Simulation summary

| crystal | symmetry | case | theory | workfunction [eV] |
|---|---|---|---|---|
| Au3In3Sn | R-3 | (11-20) surface, 8.2 Å film | DFT-HSE06 | 4.2 |